Simulation summary

tetragonal NiRu₂B₂ (P4/mbm) by r2SCAN -> per-atom electron population of the occupied Ni(3d) states 8.7, mean energy of the filled nickel 3d states measured from the Fermi level -2.55 eV, per-atom electron population of the occupied Ru(4d) states 7.2, mean energy of the filled ruthenium 4d states measured from the Fermi level -3.61 eV, per-atom electron population of the occupied B(2p) states 2.5, mean energy of the filled boron 2p states measured from the Fermi level -5.44 eV
tetragonal BaAg₃Si (I4mm) by r2SCAN -> R(450 nm) 59 %, R(550 nm) 54 %, R(633 nm) 56 %, R(650 nm) 55 %
triclinic C₆H₅BKN₃ (P1̄) by r2SCAN+rVV10 shifted to the HSE06 gap -> E_onset (direct absorption, α = 1/μm) 5.88 eV, calculated absorption onset relative to the band gap 0.05 eV, E_onset (direct absorption, α = 10/μm) 5.88 eV, α_direct at λ = 589 nm 0.00 per μm, theoretical maximum power conversion efficiency of a 0.5 μm thick solar cell from direct absorption 0.0 %
CsCeCuS3 (Cmcm) by r2SCAN+rVV10 -> effective electron mass in the a direction 12 m_0, electron mass parallel to the c-axis 42 m_0
hexagonal Y₃AuIn₃Ge₂ (P6̄2m) by r2SCAN -> CIELAB lightness L* 78, a* coordinate in CIELAB color space -2, CIELAB b* (+ yellow, − blue) -2, CIELAB chroma 3
triclinic SmHP₄O₁₂ (P1̄) by r2SCAN -> elastic modulus c24 -8.2 GPa, elastic modulus c25 -0.2 GPa, elastic modulus c26 -9.7 GPa, elastic modulus c34 -13.7 GPa, elastic modulus c35 -0.4 GPa, elastic modulus c36 -9.5 GPa
Mg4Pt2AlGe (P-6m2) by r2SCAN -> Pt 5d partial density of states at the Fermi level per eV per Pt atom 0.10, Al 3p partial density of states at the Fermi level per eV per Al atom 0.33, Ge 4s partial density of states at the Fermi level per eV per Ge atom 0.038, Ge 4p partial density of states at the Fermi level per eV per Ge atom 0.25
rhombohedral Cs₈H₅F₃ (R3̄m) by r2SCAN+rVV10 -> in-plane electron effective mass m*ab 0.67 m_0, electron mass parallel to the c-axis 0.72 m_0
tetragonal LaCu₂Sb₂O₄Te₂ (I4/mmm) by r2SCAN+rVV10 -> shear modulus of elasticity 34.5 GPa, modulus of elasticity in tension 87.6 GPa, Poisson's ratio (μ) 0.27, D_calc 6.91 g cm⁻³, B 59.8 GPa, elastic anisotropy index Aᵁ 0.74
monoclinic Li₂Hg(HF₂)F₄ (C2/m) by r2SCAN shifted to the HSE06 gap -> long-wavelength refractive index 1.84, ε_inf 3.40, RI at 589 nm 2.54, long-wavelength Δn 0.614, optical anisotropy Δn (589 nm) 1.621, E_onset (direct absorption, α = 1/μm) 2.31 eV
tetragonal K₇O₂I₂Br (I4/mmm) by r2SCAN+rVV10 -> per-atom electron population of the occupied Br(4p) states 5.7, centroid of the occupied Br 4p PDOS (E_VBM = 0) -4.20 eV
orthorhombic Y₂CuSn₆ (Cmmm) by r2SCAN -> shear modulus of elasticity 38.9 GPa, modulus of elasticity in tension 97.5 GPa, Poisson's ratio (μ) 0.25, D_calc 7.12 g cm⁻³, B 65.7 GPa, elastic anisotropy index Aᵁ 0.25
tetragonal Ir₄PtGa₅ (P4/mmm) by r2SCAN -> plasma energy ħω_p 5.74 eV, √⟨v_F²⟩ 9.17 ×10⁵ m/s, ρλ 14.4 ×10⁻¹⁶ Ω m², lowest Drude plasma frequency 5.40 eV, largest principal plasma frequency 6.38 eV, resistivity–mean free path product along the best axis 11.5 ×10⁻¹⁶ Ω m²
cubic NiIr₂S₄ (Fd3̄m) by r2SCAN -> Fermi-level density of states 0.44 per eV per atom
tetragonal TiCuGaSi (P4/nmm) by r2SCAN -> plasma energy ħω_p 4.70 eV, √⟨v_F²⟩ 4.78 ×10⁵ m/s, ρλ 11.3 ×10⁻¹⁶ Ω m², lowest Drude plasma frequency 4.03 eV, largest principal plasma frequency 5.00 eV, resistivity–mean free path product along the best axis 10.3 ×10⁻¹⁶ Ω m²
tetragonal Nd₂ScSi₂ (P4/mbm) by r2SCAN -> plasma energy ħω_p 2.27 eV, √⟨v_F²⟩ 2.88 ×10⁵ m/s, ρλ 30.0 ×10⁻¹⁶ Ω m², lowest Drude plasma frequency 2.17 eV, largest principal plasma frequency 2.31 eV, resistivity–mean free path product along the best axis 28.8 ×10⁻¹⁶ Ω m²
tetragonal Pd₆BiSb (P4/mmm) by r2SCAN -> R(450 nm) 62 %, R(550 nm) 64 %, R(633 nm) 66 %, R(650 nm) 67 %
Y4ScAl5 (P4/mmm) by r2SCAN -> volume-normalised absorption cross-section of a small spherical particle in water over 400–700 nm 13 μm²/μm³, volume-normalised absorption cross-section of a small spherical particle in water over 700–1350 nm 3.1 μm²/μm³
tetragonal Ag₃CuI₄ (I4̄2m) by r2SCAN+rVV10 -> electron effective mass mn* (density of states) 0.19 m_0, effective DOS Nc (T = 300 K) 2.1e+18 cm^-3, gap to the next-higher conduction band 1.83 eV, valence-band hole effective mass 0.98 m_0, hole DOS effective mass 2.4 m_0, hole effective density of states (Nv) at room temperature 9.3e+19 cm^-3
hexagonal K3Bi (P63/mmc) by r2SCAN+rVV10 shifted to the HSE06 gap -> calculated absorption onset relative to the band gap 0.08 eV, E_onset (direct absorption, α = 10/μm) 1.77 eV, α_direct at λ = 589 nm 37 per μm, theoretical maximum power conversion efficiency of a 0.5 μm thick solar cell from direct absorption 15.6 %
orthorhombic La₆In₅Ga (Cmmm) by r2SCAN -> Fermi-level density of states 0.44 per eV per atom
monoclinic FeC₂O₄·2H₂O (C2/c) by r2SCAN+U+rVV10 -> net spin moment 0.00 μ_B/atom
Mg4PdSn3 (P4/mmm) by r2SCAN -> unscreened Drude plasma frequency ħω_p 7.90 eV, lowest of the three principal unscreened plasma energies 5.38 eV, lowest plasmon energy ħω_pl 12.80 eV, plasmonic FOM (−Re ε/Im ε) at 633 nm 2.2, absorptance averaged over the solar spectrum in the opaque limit 18 %, luminous transmittance T_lum for a 10 nm thin film 27 %
monoclinic NaMgTiCl₆ (C2/c) by r2SCAN+U -> distance to the convex hull 0.0 meV per atom, D_calc 2.39 g cm⁻³